Calculated properties

Ge32As25Te43 glass (at.%); r2SCAN (remark: a learned potential made the glass); static dielectric constant: 23.1
Ge38Te29S33 glass (at.%); r²SCAN+rVV10 (remark: a learned potential made the glass); density: 4.246 g/cm³; Young's modulus: 22.8 GPa; mean coordination: 2.77; mean bond length: 2.449 Å; formation energy: -0.109 eV/atom
Sb33Te67 glass (at.%); r²SCAN with HSE06's shift (remark: a learned potential made the glass; this method failed a lab check: Tauc gap, between like materials); computed Tauc gap: 0.587 eV
(La2O3)0.571(Al2O3)0.214(HfO2)0.107(ZrO2)0.107 glass; r²SCAN+rVV10 (remark: a learned potential made the glass); density: 5.853 g/cm³; Young's modulus: 92.3 GPa; mean coordination of the cations: 6.06; mean bond length: 2.320 Å; formation energy: -3.62 eV/atom